DFT results

Within DD-PBE0 on r2SCAN+rVV10 geometries, La-substituted BaZrO₃ perovskite (2 La replacing Ba, 1 Ba vacancy, 8-f.u. cell) (unstressed, most stable arrangement identified, Pm space group) (remark: not checked against measurements) is found to have a calculated band gap of 5.4 eV.

antipolar orthorhombic (Pbca) Hf0.5Zr0.5O2 with N on 3.12% of the anion sites and compensating vacancies on 1.56% of the O sites (clamped to the polar phase's (111) plane at +2% biaxial strain, in its own lowest orientation, one quasi-random Hf16Zr16O61N2 cell) was studied in GGA-PBEsol (remark: not checked against measurements), where its calculated band gap (counting any defect levels) equals 3.3 eV.

rock-salt-structured MgO with Mg-site Zn substitution (4 in 16 f.u.) (one quasi-random cell, stress-free, space group Fmm2) was studied in GGA-PBEsol (remark: not checked against measurements), where its calculated band gap equals 3.0 eV.

Within HSE06 on r2SCAN+rVV10 geometries, holmium-doped HfO₂ in the polar Pca2_1 phase, Ho on 6.25% of cation sites with compensating V_O on 1.56% of O sites (zero pressure, single Hf₃₀Ho₂O₆₃ SQS realization, lowest switching path found with all atoms free to move independently, 32 f.u.) (remark: 4f levels left out) is found to have a calculated band gap (at the transition state) of 4.9 eV.

Within r2SCAN+rVV10, Sc-doped, O-deficient tetragonal ZrO₂ (P42/nmc) with Sc on 12.5% of cation sites and compensating vacancies on 3.12% of O sites (epitaxial constraint: polar phase (001), biaxial strain +2%, orientation of lowest energy for this phase, 1 SQS, Zr₂₈Sc₄O₆₂) (remark: not checked against measurements; the tetragonal cell is distorted, and is tetragonal only on average) is found to have a calculated band gap (counting any defect levels) of 4.2 eV.

Within GGA-PBEsol, Zn₀.₆₇Mg₀.₃₃O in the flat-layer P6_3/mmc-type hexagonal structure (planarity imposed), cation sites 4.17% occupied by Ga and 2.08% vacant for charge neutrality (fully relaxed Zn₂₉Mg₁₆Ga₂O₄₈ supercell, one special quasi-random structure) (remark: the same calculation in HSE06 missed its lab check) is found to have a calculated band gap (counting any defect levels) of 1.3 eV.

Within rev-vdW-DF2, a bilayer of BiTeCl (Cl-Bi-Te from the bottom) on BiTeCl (Te-Bi-Cl from the bottom) in AbC AcB stacking (site order: bottom to top, uppercase = anion) (remark: not checked against measurements) is found to have a calculated band gap of 1.7 eV.

Within HSE06 on r2SCAN+rVV10 geometries, Zn-Zr co-doped wurtzite AlN with 8.33% Zn and 8.33% Zr on the cation sites (-3% biaxially strained (0001) film, disorder represented by a single Al₄₀Zn₄Zr₄N₄₈ SQS, concerted polarization flip through the flat-layered hexagonal structure) is found to have a calculated band gap (at the transition state) of 3.1 eV.

Within HSE06 on r2SCAN+rVV10 geometries, a HfSSe (Se-Hf-S from the bottom) on ZrS₂ bilayer in AbC AbC stacking (stacking listed bottom to top, anions in uppercase, layers strained to a common in-plane lattice constant) (remark: not checked against measurements) is found to have a calculated band gap of 1.3 eV.

polar o-Hf₀.₅Zr₀.₅O₂ with 6.25% of the cations replaced by Sn ((001) film, in-plane biaxial strain +2%, a single quasi-random Hf₁₅Zr₁₅Sn₂O₆₄ configuration, best (lowest) unconstrained path found for reversing P in 32 f.u.) was studied in HSE06 on r2SCAN+rVV10 geometries, where its calculated band gap (at the transition state) equals 5.6 eV.

strontium-doped Hf₀.₅Zr₀.₅O₂ in the polar Pca2_1 phase, Sr on 3.12% of cation sites with compensating V_O on 1.56% of O sites (epitaxial constraint: polar phase (111), biaxial strain +2%, orientation of lowest energy for this phase, 1 SQS, Zr₁₆Hf₁₅SrO₆₃) was studied in DFT-LDA (remark: not checked against measurements), where its calculated band gap (counting any defect levels) equals 3.5 eV.

Within GGA-PBEsol, (Sr, Ti) co-doped layered hexagonal GaN with 25% Sr and 25% Ti on the cation sites, layers held flat (fully relaxed Ga₂₄Sr₁₂Ti₁₂N₄₈ supercell, one special quasi-random structure) (remark: the same calculation in HSE06 missed its lab check) is found to have a calculated band gap (counting any defect levels) of 0.9 eV.

a two-layer PtSSe on ZrS₂ heterostructure in the AbC AcB stacking, with S-Pt-Se sequence from the bottom in the top layer (stacking listed bottom to top, anions in uppercase, layers strained to a common in-plane lattice constant) was studied in HSE06 on r2SCAN+rVV10 geometries (remark: not checked against measurements), where its calculated band gap equals 1.5 eV.

erbium-doped Hf₀.₅Zr₀.₅O₂ in the polar Pca2_1 phase, Er on 6.25% of cation sites with compensating V_O on 1.56% of O sites ((001) film, in-plane biaxial strain 0%, a single quasi-random Hf₁₅Zr₁₅Er₂O₆₃ configuration, best (lowest) unconstrained path found for reversing P in 32 f.u.) was studied in HSE06 on r2SCAN+rVV10 geometries (remark: 4f levels left out), where its calculated band gap (at the transition state) equals 5.2 eV.

indium-doped ZrO₂ in the polar Pca2_1 phase, In on 6.25% of cation sites with compensating V_O on 1.56% of O sites ((111) film, in-plane biaxial strain 0%, a single quasi-random Zr₃₀In₂O₆₃ configuration, best (lowest) unconstrained path found for reversing P in 32 f.u.) was studied in HSE06 on r2SCAN+rVV10 geometries, where its calculated band gap (at the transition state) equals 5.0 eV.

a single layer of NbOI₂-type NbOI₂ (+2% strain along the halogen-bridge axis with the chain axis fixed, relaxed starting from the polar phase) was studied in HSE06 on r2SCAN+rVV10 geometries (remark: not checked against measurements), where its calculated band gap equals 1.7 eV.

wurtzite AlN with Mg on 12.5% of the cation sites and Hf on 12.5% of the cation sites, with the dopants filling whole columns along c (stress-free, Al36Mg6Hf6N48 cell, uniform polarization reversal through the layered hexagonal structure) was studied in HSE06 on r2SCAN+rVV10 geometries, where its calculated band gap (at the transition state) equals 3.4 eV.

Within HSE06 on r2SCAN+rVV10 geometries, zinc-blende-type AlN alloyed with Mg and W at cation fractions of 37.5% and 12.5%, respectively (fully relaxed Al₂₄Mg₁₈W₆N₄₈ supercell, one special quasi-random structure) (remark: this method missed its lab check) is found to have a calculated band gap (counting any defect levels) of 1.5 eV.

wurtzite ZnO with Mn on 25% of the cation sites (stress-free, one quasi-random Zn36Mn12O48 cell, uniform polarization reversal through the layered hexagonal structure) was studied in HSE06 on r2SCAN+rVV10 geometries (remark: an electronic state is unsure; a structure has almost no gap, so the k-mesh may be too coarse), where its calculated band gap (at the transition state) equals 0.9 eV.

Within r2SCAN+rVV10, vacancy-compensated Ba-doped ZrO₂ in the antipolar Pbca structure, 6.25% Ba on cation sites, 3.12% V_O on O sites (epitaxial constraint: polar phase (001), biaxial strain 0%, orientation of lowest energy for this phase, 1 SQS, Zr₃₀Ba₂O₆₂) (remark: not checked against measurements) is found to have a calculated band gap (counting any defect levels) of 4.2 eV.